| formula | space group | theory | magnetization M [μB per atom] |
|---|---|---|---|
| Bi3AsTe6 | R3m | HSE06+D3 | 0.00 |
| RhCu3H | P3m1 | r²SCAN | 0.00 |
| NaNi2Pt4Au3 | R-3m | r²SCAN | 0.00 |
| D019 Fe3Ga | P63/mmc | r²SCAN | 1.84 |
| TlAuS2 | Pmmm | HSE | 0.00 |
| ThNi2Si2C | I4/mmm | r²SCAN | 0.00 |
| GaAl2As3 | P3m1 | r²SCAN+rVV10 | 0.00 |
| chalcopyrite beryllium silicon nitride | I-42d | HSE | 0.00 |